compound & case & method & remark & binding energy (positive if bound) relative to interstitial F 8.6 Å into the Si0.25Ge0.75 (Fermi level at the VBM of Si0.25Ge0.75) [eV] & binding energy (positive if bound) relative to interstitial F 8.6 Å into the Si0.25Ge0.75 (Fermi level at mid-gap of Si0.25Ge0.75) [eV] & binding energy (positive if bound) relative to interstitial F 8.6 Å into the Si0.25Ge0.75 (Fermi level at the CBM of Si0.25Ge0.75) [eV] \\
\hline
Ge dangling bond (backed by two Si and one Ge) with added F near the interface of SiO2 on relaxed Si0.25Ge0.75(001) & 1.4 Å into the Si0.25Ge0.75 from interface 1 & r2SCAN meta-GGA & one site in one model; the site was built around H, so may be tight; a lower structure may be missing; not checked against measurements & 2.01 & 1.77 & 1.35 \\